Simulation summary

## fcc Cu(100) under a thin melt-quenched Al2O3 layer, layer of 49 atoms per nm², mean of 2 samples, 102 Å² surface cell
r2SCAN + Boltzmann transport results
remark: this method missed its lab check; a learned potential made the layer
1 - p (0 for a specular surface): 0.501
dρ/d(1/t) per surface in the thick-film limit: 5.72 μΩ cm nm

## hcp Ru(10-13) with a flat, clean surface, cut with its top layer 0.20 Å above the next, primitive surface cell
PBEsol + Boltzmann transport results
remark: the same calculation in r2SCAN missed its lab check
1 - p (0 for a specular surface): 0.609
dρ/d(1/t) per surface in the thick-film limit, averaged over transport directions: 5.86 μΩ cm nm
(ρ − ρ_bulk)·d per surface of a thick film, current parallel to [12̄10]: 3.17 μΩ cm nm
(ρ − ρ_bulk)·d per surface of a thick film, current parallel to [303̄2̄]: 8.55 μΩ cm nm
fraction of drift momentum lost in electron scattering, 1 - p, before relaxation (0 if specular): 0.629
Δρ·d per surface, thick-film limit, p = 0: 9.62 μΩ cm nm

## Si-terminated fluorite CoSi2(111) with one adsorbed Ta atom per cell, cut with its top layer 0.77 Å above the next (Co) layer, 147 Å² surface cell
LAK + Boltzmann transport results
remark: the same calculation in r2SCAN missed its lab check on pure metals
1 - p (0 for a specular surface): 0.628
dρ/d(1/t) per surface in the thick-film limit: 11.97 μΩ cm nm
non-specular (diffuse) scattering cross section per defect: 48.5 Å²
defect contribution to resistivity times film thickness, relative to the clean surface and normalized to 1 defect/nm²: 9.24 μΩ cm nm

## CsCl-type OsAl with its (110) face coated by a thin layer of melt-quenched Al₂O₃, layer atom density 49 per nm², sample mean (N = 2), simulation cell area 102 Å²
r2SCAN + Boltzmann transport results
remark: this method missed its lab check on pure metals; a learned potential made the layer; the bare face reconstructs in this cell
1 - p (0 for a specular surface): 0.748
dρ/d(1/t) per surface in the thick-film limit, averaged over transport directions: 8.19 μΩ cm nm
(ρ − ρ_bulk)·d per surface of a thick film, current parallel to [001]: 4.44 μΩ cm nm
(ρ − ρ_bulk)·d per surface of a thick film, current parallel to [11̄0]: 11.94 μΩ cm nm

## fcc Ir(110) roughened by a half-monolayer strip of its own atoms between two straight steps, distance between step edges ≈ 15.4 Å, surface repeat unit of 84 Å²
LAK + Boltzmann transport results
remark: the same calculation in r2SCAN missed its lab check
1 - p (0 for a specular surface): 0.679
dρ/d(1/t) per surface in the thick-film limit, averaged over transport directions: 4.82 μΩ cm nm
Δρ∥·t per surface in the large-thickness limit (current parallel to the steps, along [11̄0]): 3.04 μΩ cm nm
Δρ⊥·t per surface in the large-thickness limit (current across the steps, along [001]): 6.57 μΩ cm nm

## (100) surface of fcc copper roughened by randomly placing 0.75 ML of copper atoms on lattice sites, mean over 2 configurations, 102 Å² surface unit cell
r2SCAN + Boltzmann transport results
remark: this method missed its lab check
1 - p (0 for a specular surface): 0.445
dρ/d(1/t) per surface in the thick-film limit: 5.08 μΩ cm nm

## fcc Rh(111) with a Cl coverage of 4.0 atoms/nm², randomly deposited and annealed, mean over 2 configurations, 100 Å² surface unit cell
PBEsol + Boltzmann transport results
remark: the same calculation in r2SCAN missed its lab check
1 - p (0 for a specular surface): 0.897
dρ/d(1/t) per surface in the thick-film limit: 4.68 μΩ cm nm

## Al-terminated θ-CuAl2(110) roughened by 0.75 monolayer of its own atoms on random lattice sites, mean of 2 samples, cut with its top layer 1.35 Å above the next (Al) layer, termination variant 1, 163 Å² surface cell
r2SCAN + Boltzmann transport results
remark: this method missed its lab check on pure metals
1 - p (0 for a specular surface): 0.873
dρ/d(1/t) per surface in the thick-film limit, averaged over transport directions: 11.44 μΩ cm nm
(ρ − ρ_bulk)·d per surface of a thick film, current parallel to [001]: 10.65 μΩ cm nm
(ρ − ρ_bulk)·d per surface of a thick film, current parallel to [11̄0]: 12.22 μΩ cm nm

## Al-terminated θ-CuAl2(001) under a thin melt-quenched SiO2 layer, layer atom density 40 per nm², sample mean (N = 2), simulation cell area 144 Å²
r2SCAN + Boltzmann transport results
remark: this method missed its lab check on pure metals; a learned potential made the layer
1 - p (0 for a specular surface): 0.781
dρ/d(1/t) per surface in the thick-film limit: 15.53 μΩ cm nm

## L12 Al3Zr(111) with a flat, clean surface, (1×1) surface cell
PBEsol + Boltzmann transport results
remark: the same calculation in r2SCAN missed its lab check on pure metals
1 - p (0 for a specular surface): 0.495
dρ/d(1/t) per surface in the thick-film limit: 8.53 μΩ cm nm
fraction of drift momentum lost in electron scattering, 1 - p, before relaxation (0 if specular): 0.517
Δρ·d per surface, thick-film limit, p = 0: 17.23 μΩ cm nm

## Al-terminated CsCl-type NiAl(100) with a flat, clean surface, primitive surface cell
LAK + Boltzmann transport results
remark: the same calculation in r2SCAN missed its lab check on pure metals
1 - p (0 for a specular surface): 0.026
dρ/d(1/t) per surface in the thick-film limit: 0.30 μΩ cm nm
fraction of drift momentum lost in electron scattering, 1 - p, before relaxation (0 if specular): 0.018
Δρ·d per surface, thick-film limit, p = 0: 11.29 μΩ cm nm

## bcc molybdenum with its (111) face coated by a thin layer of melt-quenched Al₂O₃, layer atom density 48 per nm², sample mean (N = 2), simulation cell area 155 Å²
PBEsol + Boltzmann transport results
remark: the same calculation in r2SCAN missed its lab check; a learned potential made the layer
1 - p (0 for a specular surface): 0.918
dρ/d(1/t) per surface in the thick-film limit: 10.33 μΩ cm nm

## D022 Al3Ti(112) under a thin melt-quenched Al2O3 layer, layer atom density 50 per nm², sample mean (N = 2), simulation cell area 110 Å²
r2SCAN + Boltzmann transport results
remark: this method missed its lab check on pure metals; a learned potential made the layer
1 - p (0 for a specular surface): 0.876
dρ/d(1/t) per surface in the thick-film limit, averaged over transport directions: 22.11 μΩ cm nm
(ρ − ρ_bulk)·d per surface of a thick film, current parallel to [111̄]: 26.25 μΩ cm nm
(ρ − ρ_bulk)·d per surface of a thick film, current parallel to [11̄0]: 17.97 μΩ cm nm

## fcc Rh(111) under a graphene monolayer, simulation cell covering 100 Å² of surface
PBEsol + Boltzmann transport results
remark: the same calculation in r2SCAN missed its lab check
1 - p (0 for a specular surface): 0.633
dρ/d(1/t) per surface in the thick-film limit: 3.31 μΩ cm nm

## CsCl-type RuSi with its (110) face coated by a thin layer of melt-quenched Al₂O₃, layer atom density 52 per nm², sample mean (N = 2), simulation cell area 96 Å²
LAK + Boltzmann transport results
remark: the same calculation in r2SCAN missed its lab check on pure metals; a learned potential made the layer; a wider cell would probably scatter more
1 - p (0 for a specular surface): 0.477
dρ/d(1/t) per surface in the thick-film limit, averaged over transport directions: 15.43 μΩ cm nm
(ρ − ρ_bulk)·d per surface of a thick film, current parallel to [001]: 14.46 μΩ cm nm
(ρ − ρ_bulk)·d per surface of a thick film, current parallel to [11̄0]: 16.42 μΩ cm nm

## (111) surface of fcc aluminum roughened by randomly placing 0.25 ML of aluminum atoms on lattice sites, mean over 2 configurations, 111 Å² surface unit cell
r2SCAN + Boltzmann transport results
remark: this method missed its lab check
1 - p (0 for a specular surface): 0.763
dρ/d(1/t) per surface in the thick-film limit: 7.23 μΩ cm nm

## bcc W(100) with 8.1 C atoms per nm², deposited at random and annealed, mean of 2 samples, 161 Å² surface cell
PBEsol + Boltzmann transport results
remark: the same calculation in r2SCAN missed its lab check; the bare face reconstructs in this cell
1 - p (0 for a specular surface): 0.786
dρ/d(1/t) per surface in the thick-film limit: 13.61 μΩ cm nm

## CsCl-type ScAl(110) with 16.3 O atoms/nm², randomly deposited and annealed, mean over 2 configurations, 128 Å² surface unit cell
r2SCAN + Boltzmann transport results
remark: this method missed its lab check on pure metals; the bare face reconstructs in this cell
1 - p (0 for a specular surface): 0.456
dρ/d(1/t) per surface in the thick-film limit, averaged over transport directions: 17.21 μΩ cm nm
(ρ − ρ_bulk)·d per surface of a thick film, current parallel to [001]: 16.71 μΩ cm nm
(ρ − ρ_bulk)·d per surface of a thick film, current parallel to [11̄0]: 17.69 μΩ cm nm

## hexagonal close-packed ruthenium (0001) with a thin melt-quenched TaN cap layer, layer atom density 43 per nm², sample mean (N = 2), simulation cell area 101 Å²
PBEsol + Boltzmann transport results
remark: the same calculation in r2SCAN missed its lab check; a learned potential made the layer
1 - p (0 for a specular surface): 0.759
dρ/d(1/t) per surface in the thick-film limit: 5.45 μΩ cm nm

## clean, atomically flat CsCl-type OsAl(110) surface, simulation cell covering 102 Å² of surface
r2SCAN + Boltzmann transport results
remark: this method missed its lab check on pure metals; the bare face reconstructs in this cell
1 - p (0 for a specular surface): 0.579
dρ/d(1/t) per surface in the thick-film limit, averaged over transport directions: 6.33 μΩ cm nm
(ρ − ρ_bulk)·d per surface of a thick film, current parallel to [001]: 1.62 μΩ cm nm
(ρ − ρ_bulk)·d per surface of a thick film, current parallel to [11̄0]: 11.04 μΩ cm nm
fraction of drift momentum lost in electron scattering, 1 - p, before relaxation (0 if specular): 0.472
Δρ·d per surface, thick-film limit, p = 0: 10.95 μΩ cm nm

## (110)-oriented AuAl₂ (calcium fluoride structure) with adsorbed oxygen at one atom per surface cell, simulation cell covering 153 Å² of surface
PBEsol + spin-orbit coupling + Boltzmann transport results
remark: the same calculation in r2SCAN missed its lab check on pure metals; the bare face reconstructs in this cell
1 - p (0 for a specular surface): 0.455
dρ/d(1/t) per surface in the thick-film limit, averaged over transport directions: 9.08 μΩ cm nm
(ρ − ρ_bulk)·d per surface of a thick film, current parallel to [11̄0]: 8.79 μΩ cm nm
(ρ − ρ_bulk)·d per surface of a thick film, current parallel to [001]: 9.41 μΩ cm nm
non-specular (diffuse) scattering cross section per defect: 28.2 Å²
defect contribution to resistivity times film thickness, relative to the clean surface and normalized to 1 defect/nm²: 5.63 μΩ cm nm

## C54 TiSi2(001) with one adsorbed Ti atom per cell, 157 Å² surface cell, with a the shortest axis and c the longest
PBEsol + Boltzmann transport results
remark: the same calculation in r2SCAN missed its lab check on pure metals; the bare face reconstructs in this cell; includes a change of the whole surface's reconstruction
1 - p (0 for a specular surface): 0.754
dρ/d(1/t) per surface in the thick-film limit, averaged over transport directions: 12.44 μΩ cm nm
(ρ − ρ_bulk)·d per surface of a thick film, current parallel to [100]: 13.67 μΩ cm nm
(ρ − ρ_bulk)·d per surface of a thick film, current parallel to [010]: 11.21 μΩ cm nm
non-specular (diffuse) scattering cross section per defect: 79.9 Å²
defect contribution to resistivity times film thickness, relative to the clean surface and normalized to 1 defect/nm²: 13.19 μΩ cm nm

## hcp Ru(10-10) under a thin melt-quenched Ta layer, layer of 26 atoms per nm², mean of 2 samples, cut with its top layer 0.78 Å above the next, 92 Å² surface cell
r2SCAN + Boltzmann transport results
remark: this method missed its lab check; a learned potential made the layer; so thin a layer can crystallize, which makes the result depend on the cell; the samples are probably one ordered structure
1 - p (0 for a specular surface): 0.470
dρ/d(1/t) per surface in the thick-film limit, averaged over transport directions: 3.18 μΩ cm nm
(ρ − ρ_bulk)·d per surface of a thick film, current parallel to [12̄10]: 3.75 μΩ cm nm
(ρ − ρ_bulk)·d per surface of a thick film, current parallel to [0001]: 2.60 μΩ cm nm

## I4/mmm Pt2Si(112) roughened by 0.5 monolayer of its own atoms on random lattice sites, mean over 2 configurations, 137 Å² surface unit cell
LAK + Boltzmann transport results
remark: the same calculation in r2SCAN missed its lab check on pure metals
1 - p (0 for a specular surface): 0.892
dρ/d(1/t) per surface in the thick-film limit, averaged over transport directions: 26.72 μΩ cm nm
(ρ − ρ_bulk)·d per surface of a thick film, current parallel to [111̄]: 24.16 μΩ cm nm
(ρ − ρ_bulk)·d per surface of a thick film, current parallel to [11̄0]: 29.24 μΩ cm nm

## Si-terminated MnP-type NiSi(001) under a thin melt-quenched TiN layer, 45 atoms/nm² layer, mean of 2 samples, as-cut d12 = 0.59 Å from top layer to next (Ni) layer, surface cell 103 Å²
r2SCAN + Boltzmann transport results
remark: this method missed its lab check on pure metals; a learned potential made the layer; the bare face reconstructs in this cell; so thin a layer can crystallize, which makes the result depend on the cell
1 - p (0 for a specular surface): 0.675
dρ/d(1/t) per surface in the thick-film limit, averaged over transport directions: 11.94 μΩ cm nm
(ρ − ρ_bulk)·d per surface of a thick film, current parallel to [010]: 16.33 μΩ cm nm
(ρ − ρ_bulk)·d per surface of a thick film, current parallel to [100]: 7.58 μΩ cm nm

## Os2Al3-type Ru2Al3(110) under a thin melt-quenched TiN layer, layer of 44 atoms per nm², mean of 2 samples, 155 Å² surface cell
PBEsol + Boltzmann transport results
remark: the same calculation in r2SCAN missed its lab check on pure metals; a learned potential made the layer; so thin a layer can crystallize, which makes the result depend on the cell
1 - p (0 for a specular surface): 0.804
dρ/d(1/t) per surface in the thick-film limit, averaged over transport directions: 39.80 μΩ cm nm
(ρ − ρ_bulk)·d per surface of a thick film, current parallel to [11̄0]: 25.18 μΩ cm nm
(ρ − ρ_bulk)·d per surface of a thick film, current parallel to [001]: 54.42 μΩ cm nm

## CsCl-type RuSi(110) with one adsorbed H atom per cell, 96 Å² surface cell
r2SCAN + Boltzmann transport results
remark: this method missed its lab check on pure metals; a wider cell would probably scatter more
1 - p (0 for a specular surface): 0.296
dρ/d(1/t) per surface in the thick-film limit, averaged over transport directions: 9.72 μΩ cm nm
(ρ − ρ_bulk)·d per surface of a thick film, current parallel to [001]: 5.75 μΩ cm nm
(ρ − ρ_bulk)·d per surface of a thick film, current parallel to [11̄0]: 13.84 μΩ cm nm
non-specular (diffuse) scattering cross section per defect: 2.1 Å²
defect contribution to resistivity times film thickness, relative to the clean surface and normalized to 1 defect/nm²: 0.70 μΩ cm nm

## flat, uncovered (100) face of IrAl in the CsCl structure, ending in a layer of Ir atoms, (1×1) surface cell
r2SCAN + Boltzmann transport results
remark: this method missed its lab check on pure metals
1 - p (0 for a specular surface): 0.006
dρ/d(1/t) per surface in the thick-film limit: 0.33 μΩ cm nm
fraction of drift momentum lost in electron scattering, 1 - p, before relaxation (0 if specular): 0.003
Δρ·d per surface, thick-film limit, p = 0: 50.28 μΩ cm nm

## Si-terminated fluorite NiSi2(111) roughened by 0.75 monolayer of its own atoms on random lattice sites, mean of 2 samples, cut with its top layer 0.78 Å above the next (Ni) layer, 151 Å² surface cell
PBEsol + Boltzmann transport results
remark: the same calculation in r2SCAN missed its lab check on pure metals
1 - p (0 for a specular surface): 0.725
dρ/d(1/t) per surface in the thick-film limit: 20.55 μΩ cm nm

## MnP-type PtSi(010) with 8.2 O atoms/nm², randomly deposited and annealed, mean over 2 configurations, 134 Å² surface unit cell
r2SCAN + Boltzmann transport results
remark: this method missed its lab check on pure metals
1 - p (0 for a specular surface): 0.639
dρ/d(1/t) per surface in the thick-film limit, averaged over transport directions: 18.62 μΩ cm nm
(ρ − ρ_bulk)·d per surface of a thick film, current parallel to [100]: 19.79 μΩ cm nm
(ρ − ρ_bulk)·d per surface of a thick film, current parallel to [001]: 17.42 μΩ cm nm

## MnP-type NiSi(010) with one adsorbed Ru atom per cell, 114 Å² surface cell
LAK + Boltzmann transport results
remark: the same calculation in r2SCAN missed its lab check on pure metals
1 - p (0 for a specular surface): 0.729
dρ/d(1/t) per surface in the thick-film limit, averaged over transport directions: 15.87 μΩ cm nm
(ρ − ρ_bulk)·d per surface of a thick film, current parallel to [100]: 11.79 μΩ cm nm
(ρ − ρ_bulk)·d per surface of a thick film, current parallel to [001]: 19.95 μΩ cm nm
non-specular (diffuse) scattering cross section per defect: 37.6 Å²
defect contribution to resistivity times film thickness, relative to the clean surface and normalized to 1 defect/nm²: 8.18 μΩ cm nm

## bcc Mo(100) under a thin melt-quenched Ta layer, layer of 30 atoms per nm², mean of 2 samples, 159 Å² surface cell
r2SCAN + Boltzmann transport results
remark: this method missed its lab check; a learned potential made the layer; the bare face reconstructs in this cell; so thin a layer can crystallize, which makes the result depend on the cell
1 - p (0 for a specular surface): 0.703
dρ/d(1/t) per surface in the thick-film limit: 8.99 μΩ cm nm